Computed values

Co5ZnO8 (space group F-43m)
functional: DFT-PBEsol
magnetic moment: 0.21 μB per atom

YInAlN3 (space group P3m1), C-for-N substitution (next to 3 Al and 3 Y), 1 in 12
functional: DFT-PBE
lattice constant a: 3.285 Å
lattice constant c: 7.845 Å
mean distance from the doped site to its 6 nearest neighbours: 2.316 Å
change in volume per atom: 1.110 %

Ga2Al2P3As (space group Pmm2)
functional: PET-OMat-S (machine-learned potential)
bulk modulus: 74 GPa

GaAl2Sb3(11-20) (space group P3m1), 4.3 Å film
functional: DFT-PBE
calculated band gap: 1.35 eV